DFT results

compound, symmetry, system, method, remark, ¹⁷O quadrupole coupling constant [MHz], Voronoi spin population of the atom [electrons]
α-Al2O3, R-3c, "Ga on Al's site next to Ga on Al's site, charge -1, spin 1/2, about C1 symmetry, nucleus: O with 3 Al at 1.81 to 1.92 Å and 1 Ga at 2.00 Å, 2.0 Å from the atom with the most spin", r2SCAN on HSE06 geometries, this charge is never the stable one, 1.80, 0.105
m-hafnium dioxide, -, "Pb dopant on a Hf site, charge +1, spin 1/2, about C1 symmetry, nucleus: O with 2 Hf at 2.14 to 2.17 Å and 1 Pb at 2.35 Å, with the most spin", r2SCAN on HSE06 geometries, -, -9.67, 0.608
baddeleyite (zirconium oxide), -, "Rh dopant on a Zr site, charge 0, spin 1/2, about C1 symmetry, nucleus: O with 1 Rh at 2.07 Å and 3 Zr at 2.17 to 2.29 Å, 2.07 Å from the atom with the most spin", r2SCAN on HSE06 geometries, -, -4.27, 0.016